{"compound": "rhombohedral Lu1 S2 Tl1", "space_group": "R-3m", "method": "DFT (PBEsol)", "calculated lowest direct bandgap [eV]": 2.264}
{"compound": "antifluorite Li2Te", "space_group": "Fm-3m", "method": "LDA+SOC", "CBM effective mass [m0]": 0.34}